Computed values

Calculations on RhMoTiHf (F-43m, No. 216) with r2SCAN meta-GGA yield a spectral position of the reflectivity minimum of 560 nm and a reflectance at the dip of 53 %.
Calculations on Al3PtY3 (C2/m, No. 12) with r2SCAN meta-GGA yield an Y 4d PDOS per atom integrated over occupied states of 1.9, a barycentre of the filled part of the Y 4d band referenced to the Fermi energy of -1.73 eV, a Pt 5d PDOS per atom integrated over occupied states of 9.0, a barycentre of the filled part of the Pt 5d band referenced to the Fermi energy of -3.75 eV, an Al 3p PDOS per atom integrated over occupied states of 2.4 and a barycentre of the filled part of the Al 3p band referenced to the Fermi energy of -2.02 eV.
With r²SCAN shifted to the HSE06 gap, we obtain for Mg2BiLi3O6 (C2/m, No. 12) a refractive index at 589 nm nearly normal to the ab plane of 1.89, a n_b(589 nm) of 1.96 and a refractive index at 589 nm in a direction 5° from the a axis of 1.96.
With r²SCAN+rVV10, we obtain for Sn2PaNiS5 (Cmc2_1, No. 36) a minimum nickel–sulfur bond distance d_min of 2.25 angstrom, a minimum protactinium–sulfur bond distance d_min of 2.62 angstrom and a minimum tin–sulfur bond distance d_min of 2.62 angstrom.
With r²SCAN+rVV10, we obtain for AgTeSe3 (C2/m, No. 12) a d_NN(Se–Se) of 2.44 angstrom, a minimum silver–selenium bond distance d_min of 2.57 angstrom and a minimum tellurium–selenium bond distance d_min of 2.77 angstrom.
With r2SCAN meta-GGA, we obtain for GaIn2Hf (I4/mmm, No. 139) a bulk elastic modulus of 96 GPa.
With r²SCAN+rVV10, we obtain for InTl2RbBr6 (R-3, No. 148) an electron effective mass m* of 3.80 m_0.
Calculations on Zr2CuAl4 (Cmcm) with r2SCAN meta-GGA yield an E_form of -0.5 eV/atom.
With r2SCAN meta-GGA, we obtain for ScTaSn (P4/nmm) an average spin moment m_s per Sc site including the moments it induces of 0.40 μ_B.
Calculations on ZnRh4Ca2Ge3 (P-4m2, No. 115) with r2SCAN meta-GGA yield a spectral width of the indefinite-permittivity range of 0.00 eV and a mean imaginary part of the interband dielectric function from 800 to 2500 nm of 42.
Calculations on Ba5O14P3 (P6_3/m, No. 176) with r2SCAN meta-GGA yield a calculated band gap E_g of 0.8 eV.
With HSE06 hybrid DFT, we obtain for CuRhSe2 (P21/m) a calculated band gap E_g of 0.8 eV.
With r2SCAN meta-GGA, we obtain for Zn3Mg3Ca (P6_3/m, No. 176) an ε_2^inter(0.5 eV) of 109, an ε_2^inter(0.75 eV) of 80, an ε_2^inter(1 eV) of 58, an ε_2^inter(1.25 eV) of 45, an ε_2^inter(1.5 eV) of 36 and an ε_2^inter(2 eV) of 20.
Calculations on PuCuBaTe3 (Cmcm, No. 63) with r²SCAN+rVV10 yield an electron effective mass m* of 5.60 m_0.
Calculations on La2FeIr3P4 (P-4m2) with r2SCAN meta-GGA yield an Ir 5d PDOS per atom integrated over occupied states of 8.0, a barycentre of the filled part of the Ir 5d band referenced to the Fermi energy of -3.48 eV, a P 3p PDOS per atom integrated over occupied states of 3.5 and a barycentre of the filled part of the P 3p band referenced to the Fermi energy of -4.79 eV.
Calculations on Ti4GaSe8 (R-3m, No. 166) with HSE06 hybrid DFT yield a calculated band gap E_g of 0.0 eV.